crystal  case  method  remark  Al 2p3/2 binding energy (referenced to the vacuum level of the adsorbate-free surface, calibrated to one measured line) [eV]
clean (0001)-oriented α-Al2O3 surface  surface Al atom (bonded to 3 O, and to Cl of the adsorbate; 0.5 Å above the adsorbate-free surface's top heavy atom) beside reacted SiCl4 (split into Cl3Si (on Al and O) and Cl (on Al)), at a coverage of 0.73/nm²  PBEsol ΔSCF on r²SCAN+rVV10 geometries  its lab check passed, but had no case like this; its calibration, in a metal, may not carry over; other products may be lower  77.75